Simulation summary

compound & system & method & remark & quadrupole coupling C_Q of ¹⁷O [MHz] & field-gradient asymmetry η \\
\hline
a-InGaZnO$_{4}$ model prepared by cooling at 270 K/ps & O atom (bonded to 1 In, 1 Ga and 1 Zn; 3.59 Å from the defect) at an O vacancy holding one H (charge -1; as H on metal; the missing O was bonded to 1 In, 1 Ga and 2 Zn; nearest metals Ga at 1.9 Å, Zn at 2.4 Å, Zn at 2.5 Å, In at 2.9 Å and Ga at 3.4 Å) & r²SCAN & such values missed their lab check; a learned potential made the glass; it may ionize in a larger cell; metals trap two of the electrons, and in HSE06 such forms are almost never as stable as charge +1 & -4.67 & 0.80 \\